Calculated properties

formula; system; theory; remark; ΔE_rxn (species adsorbed separately) [eV]
reaction Rh(cod)(Cp)* + O* → Rh(cod)* + cyclo[CH(O)CHCHCHCH]* on Rh(211); cod: 1,5-cyclooctadiene; r2SCAN+rVV10//rev-vdW-DF2; "this method puts whole depositions too far uphill; an adsorbate's ring lies on the surface, and has nearly left its metal; the slab's lower magnetic state isn't used"; -0.71